V2Mo8Ge3Si3 [C2] by DFT-LDA (remark: doubtful: it includes the strain energy of another functional's geometry) → enthalpy of formation -0.37 eV atom⁻¹
Ca2SnHfO6 [P4mm] by DFT (PBEsol) → enthalpy of formation -2.75 eV atom⁻¹
diiridium phosphide (Ir2P) [Fm-3m] by PET-OMat-S (machine-learned potential) → enthalpy of formation -0.41 eV atom⁻¹
PdSeS [P2_13] by DFT (PBEsol) (remark: doubtful: it includes the strain energy of another functional's geometry) → enthalpy of formation -0.27 eV atom⁻¹
BiSb5Se3Te6 [Cm], two-dimensional crystal, 1-layer by PBE+D3(BJ) → enthalpy of formation -0.12 eV atom⁻¹
Mg2CdZnO4 [R-3m] by PBE+D3(BJ) (remark: doubtful: it includes the strain energy of another functional's geometry) → enthalpy of formation -1.93 eV atom⁻¹
corundum-type titanium(III) oxide [R-3c] by BLYP (remark: doubtful: it includes the strain energy of another functional's geometry) → enthalpy of formation -3.16 eV atom⁻¹ [lab value: formation enthalpy -1520 kJ/mol (298 K)]
TiCrTa2O8 [Imm2] by BLYP (remark: doubtful: it includes the strain energy of another functional's geometry) → enthalpy of formation -2.85 eV atom⁻¹
Ca3SSe2 [P-6m2] by PET-OMat-S (machine-learned potential) → enthalpy of formation -1.99 eV atom⁻¹
SiGe3N4O2 [P1] by DFT (PBE) → enthalpy of formation -0.78 eV atom⁻¹
Bi4Sb2Se9, two-dimensional crystal by PBE+D3(BJ) (remark: doubtful: it includes the strain energy of another functional's geometry) → enthalpy of formation -0.28 eV atom⁻¹
Cd3ZnTeSe3 [Amm2] by AM05 → enthalpy of formation -0.47 eV atom⁻¹
fluorite-type CoSi2 [Fm-3m] by DFT (PBE) → enthalpy of formation -0.45 eV atom⁻¹ [lab value: formation enthalpy -102.9 kJ/mol]
TaSiC2 [P63mc] by PET-OMat-S (machine-learned potential) → enthalpy of formation 0.08 eV atom⁻¹
ordered Sn0.75Si0.25O2 [C2/m] by SevenNet-l3i5+D3(BJ) (machine-learned potential) → enthalpy of formation -1.93 eV atom⁻¹
ordered ZnS0.75Se0.25 [Amm2] by DFT (PBEsol) (remark: doubtful: it includes the strain energy of another functional's geometry) → enthalpy of formation -0.74 eV atom⁻¹